{"formula": "isolated Al atom on a single MoSe2 layer", "xc": "r²SCAN+rVV10", "minimum adatom–Se distance in the ground-state adsorption geometry [Å]": 2.60, "height h at the preferred adsorption site, above the top atom of the clean surface [Å]": 1.80, "Bader charge in the ground-state adsorption site [e]": 0.93, "abs(μ_spin) on the adatom (Hirshfeld, lowest site) [μB]": 0.02}
{"formula": "a single Al adatom on monolayer 1T-PtSe2", "xc": "r²SCAN+rVV10", "remark": "may depend on the cell and k-mesh", "nearest-neighbour distance to Se at the saddle point for the most facile hop [Å]": 2.66, "adatom z coordinate at the saddle point of the easiest hop, with the clean surface's topmost atom at z = 0 [Å]": 1.90, "Bader charge at the saddle point of the lowest-barrier hop [e]": 0.82, "abs(μ_spin) on the adatom (Hirshfeld, easiest-hop saddle) [μB]": 0.11}
{"formula": "isolated Ir atom on a WSe2 monolayer under 3% in-plane biaxial tensile strain", "xc": "r²SCAN+rVV10", "nearest-neighbour distance to Se at the saddle point for the most facile hop [Å]": 2.23, "adatom z coordinate at the saddle point of the easiest hop, with the clean surface's topmost atom at z = 0 [Å]": 1.86, "Bader charge at the saddle point of the lowest-barrier hop [e]": -0.12, "abs(μ_spin) on the adatom (Hirshfeld, easiest-hop saddle) [μB]": 0.97}